Formula & Space group & System & Functional & Energy relative to the unstrained cell [meV/atom] & Mean in-plane stress, positive in tension [GPa] \\
\hline
Ga3P2Sb & I-4m2 & +2.4% biaxial strain in the (001) plane, other dimensions held & PBEsol & 11.95 & 3.495 \\